Within PBEsol, V₃PtRh₄ (Amm2) is found to have a mean atomic volume of 13.4 Å³ per atom.
K3Mg2ZnAs3O12 (C2) was studied in HSE06, where its average bond length from Mg to its 4 closest atoms equals 1.947 angstrom and its average bond length from Zn to its 4 closest atoms equals 1.963 angstrom.
S substituting for O (3-fold site) in Zn2HfO4 (C2/m) (1 in 20) was studied in r2SCANh, where its computed widest band gap in the vicinity of the Fermi level equals 4.016 eV and its computed HOMO-LUMO gap equals 4.016 eV.
Within vdW-DF2, Ga substituting for Zn in Cu4ZnAl (C2/m) (1 in 6) (remark: doubtful) is found to have a near-Fermi-level density of states (DOS, window half-width ≈ 0.4 eV) of 0.259 states/eV per atom.
The (010) surface of scandium(III) telluride (Sc₂Te₃) (C2/c) (t_film = 6.1 Å) was studied in PBEsol, where its IP equals 4.72 eV.
Substitutional In on the Mg site in MgAg₂TeSe₄ (Imma) (1 in every 4 substituted) was studied in LDA, where its near-Fermi-level density of states (DOS, window half-width ≈ 0.4 eV) equals 0.237 states/eV per atom.
Within HSE06, Rh₈PbGe₅Si₂ (P1) (pair in the middle configuration) (remark: doubtful: it includes the strain energy of another functional's geometry) is found to have a pair association energy (negative favors association) of 0.126 eV.
A neutral vacancy on the Pt sublattice in Mn₂PtNi₅ (Pbam) (32-atom supercell, elemental reference states) was studied in WC (remark: doubtful: it includes the strain energy of another functional's geometry), where its E_form equals 2.85 eV.